When Mg2C3 [C2/m] is calculated with r²SCAN, the formation energy from the elements is 0.05 eV per atom. As measured, Mg2C3 (Pnnm) has a formation enthalpy of 79.5 kJ/mol (298 K).